{"formula": "CH3I adsorbed on Mo/Si-terminated tetragonal MoSi2(110)", "xc": "optB88-vdW//rev-vdW-DF2", "remark": "the same calculation in rev-vdW-DF2 missed its lab check on binding energies", "harmonic free energy of adsorption at 10 Pa (200 °C) [eV]": 0.09, "harmonic free energy of adsorption at 10 Pa (300 °C) [eV]": 0.31, "harmonic free energy of adsorption at 10 Pa (400 °C) [eV]": 0.53}
{"formula": "adsorbed Ni(CO)4 on Al/Ni-terminated NiAl(110)", "xc": "rev-vdW-DF2", "remark": "this method missed its lab check on binding energies", "harmonic free energy of adsorption at 10 Pa (200 °C) [eV]": -0.41, "harmonic free energy of adsorption at 10 Pa (300 °C) [eV]": -0.15, "harmonic free energy of adsorption at 10 Pa (400 °C) [eV]": 0.12}
{"formula": "Cu(dmap)2 adsorbed on Al/Cu-terminated θ-CuAl2(101)", "case": "dmap: 1-dimethylamino-2-propoxide", "xc": "rev-vdW-DF2", "remark": "this method missed its lab check on binding energies; a bond is so stretched that an adsorbate may be little more than its pieces; some starts fell apart, so it may be short-lived", "harmonic free energy of adsorption at 10 Pa (200 °C) [eV]": -2.69, "harmonic free energy of adsorption at 10 Pa (300 °C) [eV]": -2.40, "harmonic free energy of adsorption at 10 Pa (400 °C) [eV]": -2.12}
{"formula": "PH3 on Rh(100)", "xc": "optB88-vdW//rev-vdW-DF2", "remark": "the same calculation in rev-vdW-DF2 missed its lab check on binding energies", "harmonic free energy of adsorption at 10 Pa (200 °C) [eV]": -0.61, "harmonic free energy of adsorption at 10 Pa (300 °C) [eV]": -0.39, "harmonic free energy of adsorption at 10 Pa (400 °C) [eV]": -0.18}